Computed values

Compound & Symmetry & System & Theory & ΔH relative to Cmce [meV per atom] \\
\hline
carbon diselenide (CSe$_2$) & Pa$\bar{3}$, no. 205 & at 0.5 GPa & rVV10 & 13.53 \\
carbon dioxide (CO$_2$) & P4$_2$/mnm, no. 136 & at 6 GPa & r2SCAN+rVV10 & -1.210 \\